Computed values

r2SCAN+U, at the ground state's structure predicts that Cs2KGdH6 (Fm-3m) has an estimated energy separation from the Ce³⁺ 5d state to the conduction band minimum of 0.57 eV.
r2SCAN+rVV10 predicts that a (100)-oriented surface of Cs2(N3)Br (I4/mmm) has a specific surface energy of 0.22 J m⁻².